Simulation summary

Compound & Space group & Method & Formation energy [eV/atom] \\
\hline
hexagonal Fe2ZnN & P63/mmc & DFT-PBE & -0.03 \\